DFT results

Task: estimate the HSE06 result for Cs2SI2Cl2Br2 [Fmmm] (remark: doubtful: it includes the strain energy of another functional's geometry).
Answer: ΔH_mix relative to Cs2SCl4Br2 (I4/mmm) and Cs2SI4Br2 (I4/mmm) -35.03 meV/atom